First-principles data

Within HSE06, the Ag_B defect in h-boron nitride (P6₃/mmc) (remark: this charge state isn't settled) is found to have a distance from the Ag atom to its nearest neighbour, N (charge +1) of 1.96 Å, a displacement of the Ag atom from the lattice site (charge +1) of 1.29 Å, a distance from the Ag atom to its nearest neighbour, N (charge 0) of 2.09 Å, a displacement of the Ag atom from the lattice site (charge 0) of 1.23 Å, a distance from the Ag atom to its nearest neighbour, N (charge -1) of 2.10 Å and a displacement of the Ag atom from the lattice site (charge -1) of 1.21 Å. The Ag_Ga defect in wurtzite gallium nitride was studied in DD-RSH-CAM, where its distance from the Ag atom to its nearest neighbour, N (charge +1) equals 2.15 Å, its displacement of the Ag atom from the lattice site (charge +1) equals 0.01 Å, its distance from the Ag atom to its nearest neighbour, N (charge 0) equals 2.15 Å, its displacement of the Ag atom from the lattice site (charge 0) equals 0.06 Å, its distance from the Ag atom to its nearest neighbour, N (charge -1) equals 2.16 Å and its displacement of the Ag atom from the lattice site (charge -1) equals 0.06 Å.